First-principles data

| Crystal | Symmetry | System | Method | Remark | Result |
|---|---|---|---|---|---|
| cubic MgRuRhSi | #216 | (110)-oriented surface, 8.4 Å thick layer | BEEF-vdW | doubtful: it includes the strain energy of another functional's geometry | surface energy σ 1.78 J/m2 |
| rhombohedral Sc₄IrNiCu₂ | #166 | neutral point defect v_Ir, 32-atom host supercell | r2SCAN meta-GGA | - | N(E) within ~0.4 eV of E_F 0.659 states/eV per atom |
| orthorhombic HfTiNi₂Si₂ | #38 | - | DFT (PBEsol) | - | N(E) within ~0.4 eV of E_F 0.695 states/eV per atom |
| orthorhombic Ag₂GeSTe₂ | #36 | (100)-oriented surface, 19.5 Å thick layer | r2SCAN+SOC | doubtful: it includes the strain energy of another functional's geometry | surface energy σ 0.11 J/m2 |
| TiCr2 | Fd-3m | Na substituting for Cr, 1 in 16 | r2SCAN+rVV10 | - | N(E) within ~0.4 eV of E_F 0.872 states/eV per atom |
| tetragonal ScPd₁₄Zn | #123 | - | WC | doubtful: it includes the strain energy of another functional's geometry | E_f -0.32 eV/atom |
| tetragonal Cs₂IrClBr₅ | #107 | - | r2SCAN+D3(BJ)-ATM | doubtful: it includes the strain energy of another functional's geometry | E_f -1.38 eV/atom |
| tetragonal VMnGa | #107 | - | r2SCAN meta-GGA | - | θ_D from elastic constants 513.0 K |
| Mg3Y4Bi | R-3m | (11-20) surface, 8.0 Å film | r2SCAN meta-GGA | - | surface energy σ 0.89 J/m2 |
| trigonal MgY₂Rh₃ | #164 | (101̄0)-oriented surface, 12.1 Å thick layer | r2SCAN+SOC | doubtful: it includes the strain energy of another functional's geometry | surface energy σ 1.62 J/m2 |
| Ba5Zn4Ga | P4/mmm | - | DFT (PBEsol) | - | cell volume per atom 31.8 Å^3/atom |
| tetragonal SmScSi | #139 | (001)-oriented surface, 7.8 Å thick layer | HSE12s | doubtful: it includes the strain energy of another functional's geometry | surface energy σ 0.30 J/m2 |
| Zr4GeSi | P4/mcc | neutral Kr interstitial, 24-atom cell | v2-sregTM | - | N(E) within ~0.4 eV of E_F 0.536 states/eV per atom |
| triclinic CaMg₁₁Pd | #2 | neutral point defect Heᵢ, 26-atom host supercell | GAM | - | N(E) within ~0.4 eV of E_F 0.468 states/eV per atom |
| Y3Pt2Ni | P4/mmm | (101) surface, 13.0 Å film | HISS | - | calculated E_g 0.00 eV |
| tetragonal MgAgZn₂Se₄ | #121 | - | rev-vdW-DF2 | - | N(E) within ~0.4 eV of E_F 0.507 states/eV per atom |